| compound | system | theory | remark | result |
|---|---|---|---|---|
| α-cristobalite SiO2(101) slab with single (Q3) silanols at a coverage of 4.9 nm⁻² | N atom (in C16H41N4Nb; bonded to C and Nb) of reacted Nb(NtBu)(NEt2)3 (turned into C16H41N4Nb (with H2 from the slab, on O)), coverage 0.61 × 10¹⁴ cm⁻² | HSE06 ΔSCF on r2SCAN+rVV10 geometries | not checked against measurements; other products may be lower | core-level N 1s binding-energy shift (relative to N bonded to C and Nb in gaseous Nb(NtBu)(NEt2)3) 1.48 eV |
| β-Si3N4(0001) surface with 6.0 NH2 and 6.0 NH groups per nm² | N atom (in C2H9N2Si; bonded to 2 H and Si) of the adsorbed product of the step N-SiH(NMe2)2* + NH3 → N-SiH(NH2)(NMe2)* + HNMe2 (earlier: SiH(NMe2)3 binds at N-H and loses NMe2 as HNMe2), coverage 0.67 × 10¹⁴ cm⁻² | r2SCAN ΔSCF on r2SCAN+rVV10 geometries | not checked against measurements; the product may have lower forms | EB(N 1s) − EB(N 1s of N bonded to 3 H in gas-phase NH3) -2.78 eV; initial-state contribution to the nitrogen 1s chemical shift from nitrogen with 3 bonded hydrogen neighbours in NH3 vapour -0.70 eV; final-state relaxation contribution to the N 1s chemical shift from nitrogen bonded to 3 hydrogen atoms in the free NH3 molecule -2.08 eV |